compound	symmetry	functional	formation energy from the elements [eV per atom]	experiment
triclinic Ta4Mg9Li10O24	P1, no. 1	r2SCAN	-2.8	-
monoclinic Hf5ScS8	C2/m, no. 12	r2SCAN	-1.8	-
tetragonal SnIr2Ti2Te	I-42d, no. 122	r2SCAN	-0.8	-
hexagonal SrO	P63/mmc, no. 194	r2SCAN	-3.0	SrO (Fm-3m): formation enthalpy = -592 kJ/mol, or -3.07 eV/atom (298 K)